Computed values

Calculations on cubic WMnRuAl in F$\bar{4}$3m, cubic with RPA@PBEsol (remark: doubtful: it includes the strain energy of another functional's geometry) yield a heat of formation of -0.30 eV atom⁻¹.
Calculations on rhombohedral RbCrS$_2$ in R3m, rhombohedral with SevenNet-l3i5 (machine-learned potential) yield a heat of formation of -0.90 eV atom⁻¹.
With DFT (PBEsol), we obtain for tetragonal LiLaS$_2$ in I4$_1$/amd, tetragonal a heat of formation of -1.84 eV atom⁻¹.
Calculations on monoclinic KNaIn$_2$Br$_4$ in P2/m, monoclinic with DFT-LDA yield a heat of formation of -1.44 eV atom⁻¹.
Calculations on cubic ZrRhP in F$\bar{4}$3m, cubic with RPA@r²SCAN yield a heat of formation of -1.06 eV atom⁻¹.
Calculations on orthorhombic Sr$_2$ZnSi in Amm2, orthorhombic with PET-OMAD-S (machine-learned potential) yield a heat of formation of -0.33 eV atom⁻¹.
Calculations on Ti6InGa in P-6m2 with MACE-MPA-0 (machine-learned potential) yield a heat of formation of -0.22 eV atom⁻¹.
With r2SCAN meta-GGA, we obtain for Ca2ScTaO6 in R-3 a heat of formation of -3.48 eV atom⁻¹.
Calculations on Ti2Ru2C3 in C2/m with optB86b-vdW (remark: doubtful: it includes the strain energy of another functional's geometry) yield a heat of formation of -0.35 eV atom⁻¹.
Calculations on tetragonal Ag$_3$Te$_2$ in P4mm, tetragonal with r2SCAN meta-GGA yield a heat of formation of -0.05 eV atom⁻¹.
Calculations on rhombohedral PdNiSn$_4$ in R$\bar{3}$m, rhombohedral with BEEF-vdW yield a heat of formation of -0.23 eV atom⁻¹.
Calculations on Zn6STe5 in C222 with r²SCAN-L (remark: doubtful: it includes the strain energy of another functional's geometry) yield a heat of formation of -0.58 eV atom⁻¹.